DFT results

rev-vdW-DF2 predicts that Pd in place of one Si atom 2.5 Å below the Si-terminated tetragonal MoSi2(112) surface has a Δz of Pd from the topmost clean-surface atoms (positive outward) of -2.30 Å, an off-center displacement of Pd of 0.22 Å, a r(Pd–nearest Si) of 2.41 Å, a r(Pd–nearest Mo) of 2.69 Å, a partial charge on Pd from Bader analysis of -0.72 e and a maximum atomic displacement d_max in the host of 0.29 Å.
transition-state theory on r2SCAN+rVV10 predicts that one CH4 molecule in a-SiC:H (42 at.% H, Si₄₀C₄₄H₆₀) (at the bottleneck of one simulation cell, centered 1.55 Å from the nearest atom of the unperturbed glass, shortest guest–host contact H···H 1.59 Å) (remark: not checked against measurements; the glass is a bond-switching model; uncertain by an order of magnitude or more; a real film may be far more permeable) has a log_10 of the 25 °C dilute-gas permeability through that cell, expressed in mol s⁻¹ m⁻¹ Pa⁻¹ of -44.7, a log_10 of the 200 °C dilute-gas permeability through that cell, expressed in mol s⁻¹ m⁻¹ Pa⁻¹ of -33.9 and a log_10 of the 400 °C dilute-gas permeability through that cell, expressed in mol s⁻¹ m⁻¹ Pa⁻¹ of -28.3.
PBEsol on r2SCAN geometries gives an extra Ga atom in amorphous Si3N4 (charge +1, Fermi level at mid-gap, mean over cells' lowest sites) (remark: not checked against measurements; a learned potential made the glass; the guest binds to a flaw of the glass in some cells; the glass settled further in some cells) a heat of solution relative to bulk Ga of 0.86 eV and a dissolution energy with respect to a free Ga atom of -2.20 eV.
rev-vdW-DF2 predicts that cleavage of fluorine from surface-bound WF₂, with WF and F both staying adsorbed, on tetragonal WSi₂(112) terminated by silicon (remark: this method puts whole depositions too far uphill) has a ΔE of reaction with adsorbates at infinite separation of -1.30 eV.
r2SCAN-D4//ωB97X-D3(BJ) gives the gas-phase dissociative ionization e⁻ + GeMe2(OMe)2 → GeMe2(OMe)⁺ + OCH3 + 2 e⁻ (remark: not checked against measurements) a thermochemical reaction threshold ΔE(0 K) of 10.16 eV.
r2SCAN+rVV10//PBE0-D3(BJ) gives the gas-phase reaction MoOBr4 → MoOBr3 + Br (remark: not checked against measurements) a ΔH_298K of reaction of 165.3 kJ mol⁻¹.
optB86b-vdW on r2SCAN geometries predicts that Mnᵢ migration in TiSi₂ (Fddd) (c > b > a) has a local magnetic moment on Mn in the transition state of 0.0 μB.
RPBE//r2SCAN+rVV10 predicts that the reaction MoOCl4 → MoOCl3* + Cl* on bare NiSi(010), in the setting Pnma, whose b is the shortest axis (1.13 nm² cell) (remark: r2SCAN+rVV10 missed its lab check on barriers; a structure isn't fully relaxed; the path was followed in a higher electronic state; the slab has a lower form) has an activation barrier relative to the adsorbed state of 0.12 eV and a transition-state energy relative to the separated reactants of -2.06 eV.
r2SCAN+rVV10//rev-vdW-DF2 gives the reaction Al(CH3)2(Cp)* → Al(CH3)(Cp)* + CH3* on Al/Ir-terminated IrAl(110) (remark: the same calculation in rev-vdW-DF2 missed its lab check; close to its periodic image, so may depend on the cell's size) an activation barrier relative to the adsorbed reactant of 0.25 eV and an apparent activation barrier, referenced to the gas-phase reactant of -3.37 eV.
rev-vdW-DF2 predicts that the band of the Ge-H stretch of GeH bonded to three Ge (2 modes per cell) at the reacting site after the step AsH3(g) → AsH2* + H* (at two bonded surface atoms (bare Ge and bare Ge)) on Ge(110) with adsorbed H covering the rest of the surface (cell area 1.4 nm²) (remark: the product may have lower forms) has an average length of the bonds undergoing the stretching vibration of 1.560 Å.
transition-state theory on rev-vdW-DF2//r2SCAN+rVV10 gives the reaction N-Ta(NMe2)4* + NH3 → N-Ta(NH2)(NMe2)3* + HNMe2 (co-reactant's ligand exchange; following N-H* + Ta(NMe2)5 → N-Ta(NMe2)4* + HNMe2; the grafted Ta is bonded to one NH of the surface) on β-Si₃N₄(0001) with mixed NH₂ (6.0 per nm²) and NH (6.0 per nm²) termination (1.50 nm² surface cell) (remark: r2SCAN+rVV10 missed its lab check on barriers) a log₁₀ of the first-order rate constant for reaction from the adsorbed state, in s⁻¹, at 300 °C of 3.8 and a log₁₀ of the first-order rate constant for reaction from the adsorbed state, in s⁻¹, at 400 °C of 4.8.
r2SCAN-D4/SMD//B3LYP-D4 gives the aqueous cleavage of the Si-O bond of Si(CH2SiH3)(OH)2-OSiH3 (a cluster model of a low-k film or a silane's monolayer) by HF2⁻ (3 extra explicit H2O, [etchant] = 1 M, associative pathway) (remark: this method missed its lab check; the change with temperature is unreliable; a lower path may exist) a log10(k_Eyring/s⁻¹) per bond at 80 °C with 1 mol/L etchant of 2.1.
ωB97M-V//ωB97X-D3(BJ) gives the gas-phase dissociation InEtCl2⁻ → InCl2⁻ + C2H5 (remark: not checked against measurements) a ΔE_diss(0 K) of 0.81 eV.
r2SCAN+SOC predicts that WC-type MoP (cell and coordinates from the r²SCAN meta-GGA) has a ballistic-limit conductance per cross-sectional area, current crossing the (0001) plane of 0.738 ×10¹⁵ S/m², a ballistic-limit conductance per cross-sectional area, current crossing the (10-10) plane of 0.594 ×10¹⁵ S/m², a ballistic-limit conductance per cross-sectional area, current crossing the (11-20) plane of 0.601 ×10¹⁵ S/m² and a ballistic-limit conductance per cross-sectional area, current crossing the (10-11) plane of 0.684 ×10¹⁵ S/m².
HSE06-D3//r2SCAN+rVV10 predicts that AlMe2Cl adsorbed on fluorinated anatase TiO2(001), with 4.7 terminal F per nm² (non-dissociative adsorption, θ = 0.78 nm⁻²) (remark: not checked against measurements; the real surface's reconstruction is left out; counts from the monomer, though the vapour can be largely dimers) has an adsorption energy, negative when adsorption is favourable of -1.55 eV.
rev-vdW-DF2//r2SCAN+rVV10 gives the reaction O-H* + MoCl5 → O-MoCl4* + HCl at a full inhibitor layer of HCOOH (bound by HCOOH + OH* → CHO2* + H2O; 4.1 per nm²), less one molecule per cell, on non-crystalline SiO₂ with 4.1 surface OH groups per square nanometer (1.45 nm² supercell) (remark: not checked against measurements; one patch of a glass that a learned potential made; the slab has a lower form) a transition-state energy relative to the separated reactants of 0.91 eV, an activation barrier relative to the adsorbed state of 1.71 eV, a shift of the transition-state energy by the inhibitor, inhibited less uninhibited surface, each at its best site of 1.22 eV, a reaction energy from the separated reactants to the adsorbed products of -0.09 eV and an overall reaction energy, separated reactants to separated products of 0.30 eV.
r2SCAN-D4//ωB97X-D3(BJ) predicts that the gas-phase dissociative ionization e⁻ + SiEt(NMe2)2 → SiEt(NMe2) + NMe2⁺ + 2 e⁻ (remark: not checked against measurements; a ground state's spin is unsure; the ion is taken intact, though it has a lower isomer) has a thermochemical reaction threshold ΔE(0 K) of 10.89 eV.
r2SCAN gives the Ge-C pair (GeAl–CAl) in sapphire (Al₂O₃) (charge state +2) (remark: such values missed their lab check, which had only other elements) an Al 2p core-electron binding energy shift ΔCEBE referenced to defect-free bulk (initial-state model, mean of 2 atoms at a distance of 3.1 Å from the defect centre) of 0.30 eV and an Al 2p core-electron binding energy shift ΔCEBE referenced to defect-free bulk (initial-state model, mean of 3 atoms at a distance of 3.8 Å from the defect centre) of 0.98 eV.
DLPNO-CCSD(T)/CBS//B3LYP-D4 plus ωB97M-V/SMD solvation gives the wet-chemical oxidation of the Ge-H bond in a GeH(SiH₃)F-H cluster representing SiGe by aqueous HO₂⁻ (multistep oxidation in 1 M etchant with 3 extra explicit solvent waters) (remark: this method missed its lab check; no saddle was found, so a constrained structure stands in for it) a relative Gibbs energy of TS1 (Ge-O formation, 25 °C, separated reactants taken as zero) of 19.7 kJ mol⁻¹.
scalar-relativistic r2SCAN predicts that the isolated neutral P–Ru diatomic system (lowest-energy state found, classical scattering from the repulsive branch, as a function of c.m. collision energy) (remark: not checked against measurements) has a momentum-transport cross section for collisions at 100 eV of 3.62 Å², a momentum-transport cross section for collisions at 300 eV of 2.29 Å², a momentum-transport cross section for collisions at 1000 eV of 1.16 Å² and a momentum-transport cross section for collisions at 3000 eV of 0.561 Å².
HSE06 + transition-state theory with r2SCAN prefactors gives a pair of hydrogen atoms in a single oxygen vacancy in a-InGaZnO₄ at a low density of 5.24 g/cm³ (avg. over sites) (remark: a learned potential made the glass; not checked against measurements) a log₁₀(k/s⁻¹), 2 M–H → H₂ via the lowest barrier, charge state 0, 100 °C of -4.9, a log₁₀(k/s⁻¹), 2 M–H → H₂ via the lowest barrier, charge state 0, 250 °C of 0.2 and a log₁₀(k/s⁻¹), 2 M–H → H₂ via the lowest barrier, charge state 0, 400 °C of 3.1.
binary-encounter-Bethe (BEB) theory on Hartree-Fock orbitals with an ωB97M-V threshold predicts that gaseous Co(CO)(NO)(OH2) (name: aqua(carbonyl)(nitrosyl)cobalt) (remark: not checked against measurements; its ionization threshold is unsure; Hartree-Fock's electronic state may differ from DFT's; spin-contaminated) has a maximum of the total ionization cross section σ_ion(E) for electron collisions of 11.0 Å² and an incident electron energy at maximum ionization cross section of 104 eV.
r2SCAN predicts that an O atom (neighbours Ga at 1.87 Å (which has 5 O), Ga at 1.92 Å (5 O), Zn at 1.93 Å (3 O); 1.81 Å from the defect) at an O vacancy holding one H (charge 0; as H on metal; the missing O was bonded to 2 Ga and 1 Zn; nearest metals Ga at 1.9 Å, Ga at 2.0 Å, Zn at 2.1 Å, Ga at 2.6 Å and Zn at 3.1 Å) in amorphous oxide of Ga and Zn in the atomic ratio 2:1 (remark: a learned potential made the glass; this form is never the stable one in HSE06) has a s-like net spin within the atom's PAW radius of 0.009 electrons and a n_p↑ − n_p↓ within the atomic PAW sphere of 0.090 electrons.
transition-state theory on rev-vdW-DF2//r2SCAN+rVV10 gives H2O adsorbed on a full inhibitor layer of trimethoxy(propyl)silane (bound by Si(nPr)(OMe)3 → SiC5H13O2* + CH2O* + ½ H2; 2.0 per nm²) on pristine W(110) (1.48 nm² surface unit cell, gas-phase pressure of 10 Pa) (remark: r2SCAN+rVV10 missed its lab check on layers' densities and losses; the reference surface relaxed to a lower form) a log10 of the fractional coverage of physisorbed or chemisorbed intact molecules in equilibrium with the gas at 250 °C, not counting reactions of -10.5.
optB88-vdW//rev-vdW-DF2 gives the CHCHO adsorbate on Ru(10-11) (remark: the same calculation in rev-vdW-DF2 missed its lab check) an E_form (ref. CH₄(g), H₂O(g), H₂(g)) of 1.39 eV.
PBE0-D3(BJ)//ωB97X-D3(BJ) gives the gas-phase dissociative ionization e⁻ + AlH3(NMe3) → AlH3 + NMe3⁺ + 2 e⁻ (remark: not checked against measurements) a thermochemical reaction threshold ΔE(0 K) of 8.93 eV.
r2SCAN+rVV10 gives the Ruddlesden-Popper phase Ba₄Hf₃O₁₀ (sp. gr. I4/mmm, zero external stress, indexed on the ideal Ruddlesden-Popper cell, b ≥ a) (remark: this method missed its lab check) a soft TO mode frequency for E ∥ a of 114 1/cm, a wavenumber of the soft transverse optical phonon polarised along b of 114 1/cm, a soft phonon frequency for polarization along c of 126 1/cm, a Δε_soft/ε_ion along a of 0.17, a soft-mode fraction of the ionic dielectric constant along b of 0.17 and a relative contribution of the soft mode to the lattice dielectric constant along c of 0.29.
ωB97M-V/SMD//B3LYP-D4 with no outer waters predicts that the dication [TiO(H₃PO₄)(H₂O)₄]²⁺ in water (distorted octahedral, singlet, ligand bound by 1 phosphoryl O, protonated at phosphoryl O ×3; ligand, in any protonation state: phosphate) has an IAO charge on Ti of 1.45 e, an intrinsic atomic orbital (IAO) charge of the H₃PO₄ ligand of 0.21 e, a ⟨q_IAO⟩ of the H₂O ligands of 0.22 e, a partial charge of the oxo oxygen in the intrinsic atomic orbital basis of -0.53 e and a most positive IAO partial charge among the hydrogen atoms of 0.458 e.
transition-state theory with Eckart tunneling on r2SCAN-D4//ωB97X-D3(BJ) gives the ligand-exchange pathway from BCl₃ + SiH₂I₂ to BCl₂I + SiH₂ClI in the gas phase (remark: not checked against measurements) a log10 k_HPL at 100 °C (k in cm³/molecule/s) of -31.9, a log10 k_HPL at 200 °C (k in cm³/molecule/s) of -28.3, a log10 k_HPL at 300 °C (k in cm³/molecule/s) of -25.9 and a log10 k_HPL at 400 °C (k in cm³/molecule/s) of -24.2.
r2SCAN on HSE06 geometries predicts that the Fe interstitial (Feᵢ) in m-HfO₂ (charge 0, spin 1, about C1 symmetry, nucleus: O with 4 Hf at 2.16 to 2.32 Å and 1 Fe at 2.41 Å, 2.41 Å from the atom with the most spin) (remark: in a test radical the isotropic part was over 25% off the all-electron value) has an isotropic ¹⁷O hyperfine constant A_iso of -17.8 MHz and an A_dip(¹⁷O) (A∥ = A_iso + 2A_dip) of -3.66 MHz.
rev-vdW-DF2 gives a single Au adatom on Si(111), with one CH3 on each top Si atom (no reaction with the surface) (remark: the same calculation in r2SCAN+rVV10 missed its lab check; may include a change of the surface itself) a single-atom adsorption strength relative to the gas-phase atom (higher = more strongly bound) of 0.43 eV.
LC-ωPBE-D3(BJ)/SMD//B3LYP-D4 with no outer waters gives the complexation reaction [B(OH)₃] + C₆H₆O₂ ⇌ [B(C₆H₅O₂)(OH)₂] + H₂O in aqueous medium (ligand, in any protonation state: catecholate) (remark: not checked against measurements, and ωB97M-V/SMD's mean absolute error on binding constants is 8.1 log units) a log10(K_eq) at T = 25 °C of -4.4.